Simulation summary

Compound & System & Functional & Remark & Bader charge of the attacked B [e] & Bader charge of the leaving O [e] \\
\hline
borosilicate glass (BSG) with 4 B atoms per 15 Si atoms (Si$_{30}$B$_{8}$O$_{72}$ cell) & reaction B-O + HCl → B-Cl + H-O of one molecule with one B-O bond, at one 1.37 Å bond picked for a low transition state, with the attacked B bonded to 3 O, and the leaving O to 1 B and 1 Si at an angle of 130° to the bond, before the molecule comes & r²SCAN+rVV10 & the glass is a bond-switching model & 2.44 & -1.63 \\